With DFT-r2SCAN, we obtain for Al1 C2 Ti2 V1 (P63mc) a crystal density of 4.561 g/cm^3, a mean nearest-neighbor separation of 2.179 Å, a unit-cell edge length a of 3.015 Å, a cell length c of 18.29 Å and a ⟨dNN⟩ (V site, 3-fold coordination) of 2.011 Å. With DFT-r2SCAN, we obtain for BaAu3Ga (I4mm) (on the lattice of BaAu3Si) an electronic DOS in a window of about ±0.2 eV centered on the Fermi energy of 0.456 states/eV per atom, a Drude plasma energy ħω_p averaged over directions of 4.356 eV, a ħω_p,ab of 4.656 eV, a bare c-axis plasma frequency ωp,c of 3.683 eV, a mean ρ0 × λ over crystal directions of 16.65 10⁻¹⁶ Ω m² and a ρ0λ within the basal plane of 14.87 10⁻¹⁶ Ω m².